{"formula": "amorphous HfO2 with a surface F density of 6.7 nm⁻²", "case": "reaction HfCl4 → HfCl3* + Cl*, at a gas pressure of 10 Pa, in a 1.19 nm² simulation cell", "xc": "transition-state theory on ωB97M-V//r2SCAN+rVV10", "remark": "r2SCAN+rVV10 missed its lab check on sticking probabilities; a lower path may exist; an unconfirmed saddle; includes a rearrangement of the surface; one patch of a glass that a learned potential made; the saddle may be that of another motion; the slab has a lower form; with estimated vibrations", "Arrhenius activation energy of the reaction from the adsorbed state (250 °C) [eV]": 0.55, "log10 of the rate constant of the reaction from the adsorbed state in s⁻¹ (250 °C)": 7.5, "log10 of the forward rate per site in s⁻¹, ignoring the reverse reaction (250 °C)": 4.1}